DFT results

When CH3OH* → CH3* + OH* on the Ru(0001) surface with 1.3 (Cp) nm⁻² preadsorbed (surface cell area 1.59 nm²) is calculated with optB88-vdW//rev-vdW-DF2 (remark: the same calculation in rev-vdW-DF2 missed its lab check on clean surfaces' barriers; a structure isn't fully relaxed; a lower path, on which other bonds change too, may exist), the forward barrier E_a,fwd, referenced to the adsorbed reactant is 1.48 eV, the reverse barrier referenced to the products adsorbed separately is 2.30 eV and the transition-state energy relative to the gas-phase reactant is 0.76 eV. When the reaction Ir(cyclo[CH2CH2CHCHCH2CHCHCH])* → Ir* + cyclo[CH2CH2CHCHCH2CHCHCH]* on Ir(100) is calculated with r²SCAN+rVV10//rev-vdW-DF2 (remark: the same calculation in rev-vdW-DF2 missed its lab check; DFT didn't follow the whole path), the forward barrier E_a,fwd, referenced to the adsorbed reactant is 1.09 eV. When the reaction Mo((CH3)3CN)2(N(CH3)2)2* → Mo((CH3)3CN)2(CH3NCH2)(N(CH3)2)* + H* on Mo(321) precovered with 7.8 O per nm² (surface cell area 1.67 nm²) is calculated with r²SCAN+rVV10//rev-vdW-DF2 (remark: the same calculation in rev-vdW-DF2 missed its lab check on clean surfaces' barriers; the layer rearranges into a higher form than its reference, and a lower one may exist; it may split as it lands), the forward barrier E_a,fwd, referenced to the adsorbed reactant is 0.81 eV.